We ran PBEsol on Ga at the bcc Mo Σ19 (116)[1-10] symmetric tilt boundary (one solute atom per 0.61 nm²) (remark: the same calculation in r2SCAN missed its lab check) and found that its minimum segregation energy over all sites, relative to a substitutional site in bulk Mo (negative if bound) is -0.98 eV.
When a Si atom (bonded to 2 F, and to O and Ru of the surface) of intact adsorbed SiF2 on Ru(0001)-p(2×2)-O (θ = 1/4, hcp sites) (coverage 0.99 per nm²) is calculated with r²SCAN ΔSCF on r²SCAN+rVV10 geometries (remark: not checked against measurements; a bond of the surface opens), the work-function-corrected Si 2p3/2 binding energy shift vs. Si with 2 bonded F neighbours in SiF2 vapour (Φ of the adsorbate-free surface added) is -4.06 eV, the Si 2p3/2 binding-energy shift excluding final-state relaxation, with the pre-adsorption surface work function added (reference: Si bonded to 2 F in gas-phase SiF2) is -0.17 eV and the final-state (FS) term of the Si 2p3/2 CLS (ref. Si bound to 2 F in SiF2 gas, adsorbate-free surface WF added) is -3.89 eV.
We ran RPBE on a Sb monomer on bare TaC(100) (remark: the same calculation in r2SCAN+rVV10 missed its lab check on barriers) and found that its minimum activation energy for surface diffusion by hopping is 0.834 eV.
We ran optB88-vdW//rev-vdW-DF2 on Cu(acac)2 adsorbed on Al-terminated θ-CuAl2(001) precovered with 3.8 CH3 per nm² (1.83 nm² cell, acac: acetylacetonate) (remark: the same calculation in rev-vdW-DF2 missed its lab check on clean surfaces; the surface itself rearranges; an adsorbed state may be short-lived; it may split as it lands; the search may have missed a lower arrangement of the layer; the clean surface was searched harder than the layer) and found that its ΔΔE_ads vs. clean surface (positive = weaker binding) is 0.12 eV.
When a Si atom (in CH5O3Si; bonded to H, O and C, and to O of the surface) of the adsorbed product of the step O-SiH2Me* + O3 → O-SiHMe(OOOH)* (earlier: SiH3Me binds at O-H and loses H as H2) on silanol-terminated SiO2 (α-cristobalite, (101) face) with 4.9 single ≡Si–OH sites per nm² (coverage 0.61 per nm²) is calculated with HSE06 ΔSCF on r²SCAN+rVV10 geometries (remark: its lab check passed, but had no case like this; the product may have lower forms), the Si 2p3/2 BE (vs. E_vac of the adsorbate-free surface, one-point calibration to experiment) is 107.51 eV and the Si 2p3/2 CLS relative to the substrate component is -1.18 eV.
When gaseous GeH3(NHtBu) (name: (tert-butylamino)germane) is calculated with G0W0@ωB97X-D3(BJ)//ωB97X-D3(BJ), the binding energy of occupied level 1, counted from the highest, with levels of like energy grouped is 8.9 eV, the binding energy of occupied level 2, counted from the highest, with levels of like energy grouped is 11.5 eV, the binding energy of occupied level 3, counted from the highest, with levels of like energy grouped is 11.9 eV, the binding energy of occupied level 4, counted from the highest, with levels of like energy grouped is 12.1 eV, the binding energy of occupied level 5, counted from the highest, with levels of like energy grouped is 12.3 eV and the binding energy of occupied level 6, counted from the highest, with levels of like energy grouped is 12.7 eV.
When initially bare hexagonal La2O3(0001), after adsorbing 5.8 HBr per nm² (1.20 nm² cell) is calculated with r²SCAN+rVV10 (remark: a rebuilt layer, which a real surface needn't reach), the average Bader charge on added Br atoms coordinated to 3 La is -0.71 e and the mean Br-La bond length for added Br bonded to 3 La is 3.110 Å.
When interstitial Ga in CaF2 (Fm-3m) (in the lowest form on its migration path) is calculated with HSE06 (remark: depends on the cell's size; not checked against measurements), the lowest principal elastic dipole moment at charge +3 and E_F = E_v (positive sign: defect expands the lattice) is 13.1 eV, the middle eigenvalue of the elastic dipole tensor, charge state +3, E_F at the valence band maximum (positive for lattice expansion) is 18.7 eV and the highest principal component of the elastic dipole tensor, P_max (charge state +3, Fermi level at the valence band maximum, positive for expansion of the host) is 22.5 eV.
We ran harmonic transition-state theory on rev-vdW-DF2 on Zr(C2H5)I3* → Zr(C2H4)I3* + H* on the Al-terminated D0₂₃ ZrAl3(110) surface (remark: this method missed its lab check on barriers; the barrier may be too low, as DFT didn't follow the whole path) and found that its log10 k_f(200 °C) in s⁻¹ is 6.8, its log10 k_f(300 °C) in s⁻¹ is 7.9, its log10 k_f(400 °C) in s⁻¹ is 8.7 and its log10(k_rev/s⁻¹) at 300 °C, per site at unit coverages is 7.0.
We ran LAK on r²SCAN geometries on a Ga atom (bonded to 4 O; 3.74 Å from the defect) at interstitial H (charge -1; as H on metal; nearest metals Ga at 1.5 Å, Ga at 2.4 Å, Ga at 3.1 Å, Ga at 3.2 Å and Ga at 3.3 Å) in amorphous Ga2O3 (remark: such values missed their lab check; a learned potential made the glass; usually not the lowest form at this charge) and found that its ⁷¹Ga quadrupole coupling C_Q (eQV_zz/h) is 21.2 MHz.
When the SiH3Cl* → SiH3* + Cl* step on Ni/Si-terminated NiSi(111) carrying 0.6 preadsorbed 1,4-diisopropyl-1,4-diazabutadiene (iPr-dad) ligands per nm² (1.54 nm² cell, iPr-dad: 1,4-diisopropyl-1,4-diazabutadiene) is calculated with optB88-vdW//rev-vdW-DF2 (remark: the same calculation in rev-vdW-DF2 missed its lab check on clean surfaces' barriers; the saddle is mainly another motion than the bond's breaking; further bonds break past the saddle), the reverse activation energy relative to the separately adsorbed products is 1.61 eV and the transition-state energy referenced to the vapour-phase reactant is -0.24 eV.
When a Zn atom (bonded to 4 O at 1.93 to 2.08 Å) in amorphous In-Ga-Zn oxide (In:Ga:Zn = 1:1:4) (defect-free, quenched sample 5) is calculated with HSE06 on r²SCAN geometries (remark: such values missed their lab check; a learned potential made the glass), the C_Q(⁶⁷Zn) is -17.6 MHz.
When the reaction Mo(CO)5* → Mo(CO)4* + CO* on Mo/Si-terminated tetragonal MoSi2(110) is calculated with RPBE//rev-vdW-DF2 (remark: this method puts whole depositions too far uphill; a pose with a barely broken bond is lower; a ligand is bound by another atom than usual), the reaction energy relative to isolated adsorbed species, without coadsorbate interactions is -1.10 eV.
When one Ne atom in a-InGaZnO4 (at one cell's lowest site, centred 1.12 Å from the nearest atom of the undisturbed glass, closest contact Ne to O 2.58 Å) is calculated with r²SCAN+rVV10 (remark: not checked against measurements; a learned potential made the glass; bonds of the glass change), the energy of solution from the gas phase (negative if energetically favourable) is 0.48 eV and the ZPE correction to E_sol is 0.03 eV.
We ran LDA on HfO2 (polar orthorhombic Pca2₁) doped with Gd on 6.25% of the cation sublattice and charge-balanced by vacancies on 1.56% of O sites ((001) film at +1% biaxial strain, one quasi-random Hf30Gd2O63 cell, uniform polarization reversal with the polar and spacer layers swapping roles) (remark: the same calculation in r2SCAN+rVV10 missed its lab check; real films switch at far lower fields) and found that its intrinsic E_c from the steepest slope of the path (forward) is 17.2 MV/cm and its backward-switching intrinsic E_c, from the steepest gradient of the energy–polarization path is 17.5 MV/cm.
We ran PBEsol + SOC + Landauer transport on the N impurity in the coherent twin boundary (Σ3 [1-10](111) symmetric tilt) of FCC Ir (interstitial, 3.12 solute atoms per nm²) (remark: the same calculation in r2SCAN missed its lab check on pure metals' clean boundaries; may not be converged) and found that its segregation-induced change in GB specific resistance is 0.21 fΩ m², its resistance-area product is 0.347 fΩ m², its electron reflection coefficient R (mean) is 38.6 % and its specific Landauer conductance (per unit area) is 1.113 ×10¹⁵ S/m².
When an O atom (bonded to 2 Ga and 1 Zn; 2.85 Å from the defect) at an O vacancy (charge 0; the missing O was bonded to 3 Ga; nearest metals Ga at 1.5 Å, Ga at 1.5 Å, Ga at 2.0 Å, Ga at 3.2 Å and Zn at 3.3 Å) in non-crystalline Ga-Zn oxide of metal composition Ga:Zn = 5:1 is calculated with r2SCAN (remark: not checked against measurements; a learned potential made the glass; with the core hole its sign may differ), the initial-state oxygen 1s core-electron binding energy minus its mean value in the film without defects is -0.01 eV and the initial-state oxygen 1s core-electron binding energy minus that of the same atom without the defect is -0.56 eV.
We ran DD-PBE0 on HSE06 geometries on a nickel-for-tin substitution (Ni_Sn) in rutile SnO2 (charge +1, spin 1/2, about C2v symmetry, nucleus: O with 1 Ni at 1.85 Å and 2 Sn at 2.11 Å, 3.78 Å from the atom with the most spin) (remark: the sign means little, as η is near 1) and found that its ¹⁷O quadrupole coupling constant is 9.71 MHz.
When the gas-phase protolysis Al(CH3CH(CH3)O)(CH3)2 + HI → Al(CH3CH(CH3)O)(CH3)I + CH4 is calculated with transition-state theory with Eckart tunneling on ωB97M-V//ωB97X-D3(BJ) (remark: this method missed its lab check on rates), the log10 of the high-pressure-limit rate constant (cm³ molecule⁻¹ s⁻¹) at 100 °C is -17.2, the log10 of the high-pressure-limit rate constant (cm³ molecule⁻¹ s⁻¹) at 200 °C is -16.5, the log10 of the high-pressure-limit rate constant (cm³ molecule⁻¹ s⁻¹) at 300 °C is -16.0 and the log10 of the high-pressure-limit rate constant (cm³ molecule⁻¹ s⁻¹) at 400 °C is -15.7.
When a cerium-for-titanium substitution (Ce_Ti) in tausonite (SrTiO3) is calculated with DD-RSH-CAM (remark: a further charge may be stable; not checked against measurements), the stable dopant charge state q (the only one) is 0.00 e.
We ran PBEsol on a single Cu adatom at a B step (with a triangular microfacet) of Pd(111) (remark: the program warned about an electronic state) and found that its energy at the lower step edge relative to the terrace is -0.728 eV.
When near-interface V_O, monoclinic HfO2(001) on amorphous SiO2 (0.5 Å into the monoclinic HfO2 from interface 2, total charge +2, reaction: H in the O vacancy + H on a nearby anion → the vacancy + H2) is calculated with HSE06 + transition-state theory with a kT/h prefactor (remark: one path at one site in one model; an end point may not be fully relaxed; more than one step, with one saddle converged; not checked against measurements), the log10(k_rev/s⁻¹) with zero-point energy correction at 125 °C is 2.1 and the log10(k_rev/s⁻¹) with zero-point energy correction at 400 °C is 6.7.
We ran r²SCAN+rVV10 on rev-vdW-DF2 geometries on an ordered monolayer of the carboxylic acid C12H22O2 (R-COOH → RCOO* + ½ H2, R = undec-10-enyl) on bare Pt(111) substrate (5 molecules per nm², 1 per cell) (remark: not checked against measurements) and found that its per-molecule reaction energy ΔE_r (from the uncoated surface and gaseous reactant, ΔE_r < 0 favorable) is -1.22 eV and its bare-substrate work function is 5.84 eV.
When the band of the Hf-N stretch of N bonded to two C and Hf (mixed with the symmetric Hf-C stretch of CH bonded to two C and Hf; the lower in wavenumber of 2 such; one mode per cell) at the reacting site after the step HfCp(NMe2)3 → Hf(C5H5)(NMe2)2* + NMe2* on bare Si(100), with buckled dimers (p(2×2)) (1.2 nm² cell) is calculated with PBEsol (remark: not checked against measurements; the product may have lower forms; rough, from few k-points), the total in-plane IR intensity per cell (both components added) is 11 km/mol.
We ran ωB97M-V/C-PCM//B3LYP-D4 on the aqueous cleavage of the Si-Si bond of SiH-Si at a corner of a ten-atom cage cut from silicon and capped with H, as on a (111) face (a cluster model of silicon) by NH2O⁻ (3 further explicit waters, etchant at 1 mol/L, associative path) (remark: this method missed its lab check; no saddle was found, so a constrained structure stands in for it) and found that its G_rel of the second TS (Si–Si bond rupture, 25 °C, zero at the isolated reactants) is 33.6 kJ mol⁻¹.
When Cr migration by the interstitial mechanism in Ni2Si (Pnma) (axes b < a < c) is calculated with PBEsol on r²SCAN geometries, the m_Cr at the TS is 0.96 Bohr magnetons.
We ran r2SCAN on Al on Hf's site next to La on Hf's site in HfZrO4 (Pc) (polar orthorhombic phase, Hf and Zr in alternate (001) planes, charge -2) and found that its Bader charge of one O atom 3.4 Å from the defect center is -1.31 e, its Bader charge of one O atom 3.5 Å from the defect center (lower value of the 2 types at that distance) is -1.45 e, its q_Bader(O) for one atom 3.5 Å from the defect center (higher of 2 distinct values at this distance) is -1.30 e, its Bader charge of one O atom 3.8 Å from the defect center is -1.33 e, its O Bader charge averaged over 2 atoms located 4.0 Å from the center of the defect is -1.34 e and its Bader charge of one O atom 4.1 Å from the defect center is -1.32 e.
We ran optB88-vdW//rev-vdW-DF2 on the surface reaction ZrBr4* + SiI3* → ZrBr3* + SiBrI3* on the Si-terminated ZrSi2(021) surface (axes c < a < b) (remark: the same calculation in rev-vdW-DF2 missed its lab check; only an estimate, as no saddle converged; the top lies below the separated reactants or products) and found that its activation energy relative to the separately adsorbed reactants is 0.26 eV.
We ran r2SCAN on an In atom (bonded to 5 O; 3.93 Å from the defect) at an O vacancy (charge 0; the missing O was bonded to 3 In and 1 Zn; nearest metals Zn at 1.9 Å, In at 1.9 Å, In at 2.1 Å, In at 2.3 Å and Ga at 3.3 Å) in amorphous indium gallium zinc oxide with an atomic ratio of In:Ga:Zn = 2:1:3 (remark: such values missed their lab check, which had only other elements; a learned potential made the glass) and found that its C_Q(¹¹⁵In) is 246 MHz and its η (EFG) is 0.68.
We ran HSE06 on a V_O centre in the near-interface region of the SiO2/4H-SiC(1-100) system (1.3 Å into the amorphous SiO2 from interface 1, at a site bonded to 2 Si) (remark: one site in one model; one charge is only metastable; not converged with the cell's size; this method missed its lab check) and found that its (+1/0) charge transition level above the VBM of 4H-SiC is -1.11 eV, its thermodynamic charge-transition level ε(+1/0) below the conduction-band minimum of 4H-SiC is 4.24 eV, its Fermi level above the amorphous SiO2 VBM at which charge states +1 and 0 have equal formation energy is 1.07 eV and its E_C − E_t (+1/0, a-SiO2) is 6.40 eV.
When H at an interstitial site in amorphous In-Ga oxide (In:Ga = 1:2 at. ratio) (180-atom sample no. 8, Fermi level at the conduction band minimum, against ½H2) is calculated with HSE06 (relaxed in HSE06) (remark: a learned potential made the glass; the activation energy is too high, to judge by measurements), the E_f + E_m (lowest formation energy, long-range migration barrier), q = +1 is 0.59 eV.
We ran r²SCAN+rVV10 on one Na atom on free-standing monolayer 1H-MoS2 with one S vacancy in the upper face, at 6% biaxial tension (remark: not checked against measurements) and found that its through-layer migration barrier for an atom landing on the upper face, relative to its landing site is 3.40 eV and its E_a for penetration of the sheet from below, from the landing site is 3.45 eV.